Simulation summary

DFT-HSE06 run on RbLiSnBrCl5 (P1) finished: mean distance from Br to its 2 nearest neighbours = 2.710 Å
DFT-r2SCAN run on K2Hf2BrCl5 (Amm2) finished: mean distance from Br to its 2 nearest neighbours = 2.767 Å
DFT-r2SCAN run on Th₂Pb₂IBr₁₁ (P1) finished: mean distance from Br to its 2 nearest neighbours = 2.947 Å
r2SCAN+D3(BJ) run on HfZrIBr₃Cl₂ (P1) finished: mean distance from Br to its 2 nearest neighbours = 2.687 Å
r2SCAN+rVV10 run on Pb4Cd2O4Br3Cl (P1) finished: mean distance from Br to its 2 nearest neighbours = 2.866 Å
DFT-PBEsol run on CsSnBiI₄Br₂ (Cc) finished: mean distance from Br to its 2 nearest neighbours = 2.911 Å, mean distance from I to its 2 nearest neighbours = 3.124 Å